DFT results

Crystal  System  Method  Electron affinity χ [eV]
Sr2SeBr2  sheet  r2SCAN meta-GGA  3.0